Calculated properties

When the splitting of surface-bound (CH₃)₂NNH₂ into surface-bound CH₃N(CH₂)NH₂ and one hydrogen adatom on ruthenium (0001) precovered with methylcyclopentadienyl at an areal density of 1.9 nm⁻² (in-plane cell area 1.59 nm²) is calculated with harmonic transition-state theory on optB88-vdW//rev-vdW-DF2 (remark: the same calculation in rev-vdW-DF2 missed its lab check on clean surfaces' barriers; may be too fast, as any rise to the separated fragments isn't counted), the log10 of the rate constant of the forward reaction in s⁻¹ at 200 °C is 6.6, the log10 of the rate constant of the forward reaction in s⁻¹ at 300 °C is 7.7 and the log10 of the rate constant of the forward reaction in s⁻¹ at 400 °C is 8.4.

When the reaction Ir(Cp)* → Ir* + (Cp)* on Ir(111) precovered with 3.9 N per nm² (1.03 nm² cell) is calculated with harmonic transition-state theory on RPBE//rev-vdW-DF2 (remark: DFT didn't follow the whole path), the log10 of the rate constant of the forward reaction in s⁻¹ at 200 °C is -12.8, the log10 of the rate constant of the forward reaction in s⁻¹ at 300 °C is -8.6, the log10 of the rate constant of the forward reaction in s⁻¹ at 400 °C is -5.6 and the log10 of the reverse rate constant in s⁻¹ at 300 °C, per site at unit coverages is 8.5.

We ran harmonic transition-state theory on r2SCAN+rVV10//rev-vdW-DF2 on the reaction SiBrCl2* → SiCl2* + Br* on Mo/Si-terminated tetragonal MoSi2(110) (remark: the same calculation in rev-vdW-DF2 missed its lab check on barriers) and found that its log10 of the rate constant of the forward reaction in s⁻¹ at 200 °C is 12.9, its log10 of the rate constant of the forward reaction in s⁻¹ at 300 °C is 12.9, its log10 of the rate constant of the forward reaction in s⁻¹ at 400 °C is 12.9 and its log10 of the reverse rate constant in s⁻¹ at 300 °C, per site at unit coverages is 10.0.

We ran harmonic transition-state theory on rev-vdW-DF2 on the CNH–H bond-breaking step CNH<sub>2</sub>* → CNH* + H* on Al-terminated D023-ZrAl<sub>3</sub>(110) (remark: this method missed its lab check on barriers) and found that its log10 of the rate constant of the forward reaction in s⁻¹ at 200 °C is 3.0, its log10 of the rate constant of the forward reaction in s⁻¹ at 300 °C is 4.7, its log10 of the rate constant of the forward reaction in s⁻¹ at 400 °C is 5.9 and its log10 of the reverse rate constant in s⁻¹ at 300 °C, per site at unit coverages is 4.0.